First-principles data

| formula | symmetry | case | functional | result |
|---|---|---|---|---|
| orthorhombic NbMo11Al4 | Amm2 | Nb_Mo^0 (site 1 of 6), simulation box of 32 atoms | HSE06 | average DOS within approximately ±0.4 eV of the Fermi level 0.305 states/eV per atom |
| CsZnInP2 | C2/m | (010) surface, 8.3 Å film | LDA | calculated E_g (direct) 0.705 eV |
| Au2InSn | - | (100) film, about 8 Å thick ({11-20} on the underlying hexagonal axes), with Sb for the outermost In | HSE06 | average DOS within approximately ±0.2 eV of the Fermi level 0.361 states/eV per atom |
| triclinic LiC2HO2(010) | P-1 | d_slab = 9.4 Å | HSE06 | ionization potential (IP) 7.34 eV |